Calculated properties

crystal  case  functional  remark  ¹⁷O QCC (C_Q) [MHz]
amorphous InGaO_x (In/Ga = 2/1)  O atom (bonded to 3 In and 1 Ga at 1.86 to 2.31 Å), undefected host, quenched structure no. 8  r2SCAN with semicore states  such values missed their lab check; a learned potential made the glass  -2.60